Computed values

With DFT-PBEsol, we obtain for Ga2NSb (Pmc2_1) ([100] axis strained uniaxially by +2.4%) a lowest optical phonon at the zone centre (negative if imaginary) of 37.27 cm⁻¹.

With DFT-PBEsol, we obtain for Ag2BeS4Ti (I-42m) (uniaxial ε_[100] = -3%, ε_⊥ = 0) a lowest optical phonon at the zone centre (negative if imaginary) of 35.84 cm⁻¹.

With PBEsol+D3(BJ), we obtain for Al2Se5Zn2 (P-3m1) a lowest optical phonon at the zone centre (negative if imaginary) of -55.92 cm⁻¹.

With HSE06+D3, we obtain for Bi2OS2 (P4/nmm) (+3% biaxial strain in the (001) plane) a lowest optical phonon at the zone centre (negative if imaginary) of -104.3 cm⁻¹.

With DFT (r2SCAN), we obtain for ordered Sn0.6Si0.3Ge0.1 (R3m) (P = 4.5 GPa) a lowest optical phonon at the zone centre (negative if imaginary) of 28.38 cm⁻¹.

With hybrid DFT (HSE06), we obtain for AgGa2Ti (P4/mmm) a lowest optical phonon at the zone centre (negative if imaginary) of 106.8 cm⁻¹.

Calculations on Ga5PAs4 (I-4m2) with PET-OMAD-S+D3(BJ) (machine-learned potential) yield a lowest optical phonon at the zone centre (negative if imaginary) of 56.91 cm⁻¹.

With DFT (r2SCAN), we obtain for CaMnF6 (R-3m) a lowest optical phonon at the zone centre (negative if imaginary) of -55.51 cm⁻¹.

With DFT-PBEsol, we obtain for cubic CdCl3Cs (Pm-3m) a lowest optical phonon at the zone centre (negative if imaginary) of 45.89 cm⁻¹.

Calculations on In2N4ScY (P4/mmm) (+3.6% biaxial strain in (001), no Poisson relaxation) with DFT-PBEsol (remark: doubtful) yield a lowest optical phonon at the zone centre (negative if imaginary) of -190.2 cm⁻¹.

With DFT-PBEsol, we obtain for As7BGa5In (R3m) ([0001] axis strained uniaxially by +1.5%) a lowest optical phonon at the zone centre (negative if imaginary) of 32.45 cm⁻¹.

Calculations on AlCl2F4Tl (C2/m) (constrained to the TlGaCl2F4 lattice) with DFT (r2SCAN) yield a lowest optical phonon at the zone centre (negative if imaginary) of 86.24 cm⁻¹, a mean electronic relative permittivity of 2.948 and a long-wavelength refractive index (mean over directions) of 1.717.